Computed values

* Co2Ni3Ag in #123, -1.5% biaxial strain in the (001) plane: rVV10 calculated band gap 0.00 eV
* InAlPSb in #25, at 0.5 GPa: DFT-r2SCAN lowest optical phonon at the zone centre (negative if imaginary) 68.88 cm⁻¹, mean lattice thermal conductivity at 300 K 23.19 W/(m K), mean lattice thermal conductivity at 300 K with a single isotope of each element 23.43 W/(m K)
* Ca3Al2Te6 in #146: DFT-PBEsol calculated band gap 0.94 eV
* ε-TiO: DFT-PBEsol (remark: doubtful) phonon-limited resistivity at 300 K 23.3 μΩ cm; vs lab value: TiO (B1, Fm-3m): resistivity = 285 μΩ cm (298 K)
* ZrZnGa2 in #123: optB88-vdW calculated band gap 0.00 eV
* Sc4Pt4BiSb3 in #215: r²SCANh calculated band gap 0.97 eV
* Sc4ZrN4 in #87: DFT-PBEsol lowest optical phonon at the zone centre (negative if imaginary) 196.4 cm⁻¹, resistivity from phonons at 300 K (in the basal plane) 20.10 μΩ cm, resistivity from phonons at 300 K (along c) 31.84 μΩ cm, electron-phonon coupling constant λ 0.251, electrons' mean free path at 300 K 9.688 nm
* RbKNaRhH6 in #156: DFT-PBEsol volume 17.0 Å³ per atom
* NbVCo2Sb2 in #115: TM magnetic moment 0.33 μB per atom
* scheelite-type AgTcO4: DFT-PBEsol lowest optical phonon at the zone centre (negative if imaginary) 69.76 cm⁻¹
* In4AsSb3 in Pmm2, -1% biaxial strain in the (001) plane: DFT-HSE06 calculated band gap 0.22 eV
* Y2SiS in #123: HSEsol lowest optical phonon at the zone centre (negative if imaginary) 113.4 cm⁻¹